Simulation summary

With DFT (r2SCAN), we obtain for CePtGe (Amm2, orthorhombic) (remark: the magnetic order is undecided) a net spin moment of 0.1 μ_B/atom.